First-principles data

Ba2CuAgGe6 [#38]
functional: DFT-LDA
density of states within about 0.2 eV of the Fermi level: 0.224 states/eV per atom

LuInSe2 [R3m]
functional: HSE06 hybrid DFT
lowest optical phonon at the zone centre (negative if imaginary): 39.16 cm⁻¹